compound & symmetry & system & theory & remark & result \\
\hline
tetragonal NaC(110) surface & I4$_{1}$/acd & film thickness 11.9 Å & DFT (PBEsol) & - & mean distance to the nearest neighbour 1.898 Å; distance between the film's outermost nuclei 10.46 Å; shortest distance between two atoms 1.261 Å \\
InGaPAs & P3m1 & Si substituting for Ga (next to 4 As), 1 in 9 & PBE+D3(BJ) & doubtful: it includes the strain energy of another functional's geometry & substitution energy 1.23 eV \\